Crystal & Symmetry & Method & Result \\
\hline
Na₇O₂I₂Cl & I4/mmm & DFT (r2SCAN) & absolute value of the nuclear quadrupole coupling constant of iodine 14.7 MHz; highest nuclear quadrupole resonance frequency of iodine 4.41 MHz; chlorine electric field gradient (Vzz) -0.40 ×10²¹ V/m²; chlorine electric field gradient (EFG) asymmetry parameter 0.00; absolute value of the nuclear quadrupole coupling constant of chlorine 0.792 MHz; highest nuclear quadrupole resonance frequency of chlorine 0.396 MHz \\
SnAg₂La₃ & Cmmm & DFT (r2SCAN) & width of the hyperbolic region 0.00 eV; average imaginary part of the interband relative permittivity (800–2500 nm) 30 \\
Ag₇Pt₅ & Pm & DFT (r2SCAN) & ΔEf -0.04 eV atom⁻¹ \\
BaAu6Al & R-3m & DFT (r2SCAN) & reflectance at 450 nm 55 %; reflectance at 550 nm 63 %; reflectance at 633 nm 61 %; reflectance at 650 nm 61 % \\